Formula & Symmetry & Method & Average volume per atom [Å³/atom] \\
\hline
Fe$_2$Ir & Cmcm & DFT-r2SCAN & 13.0 \\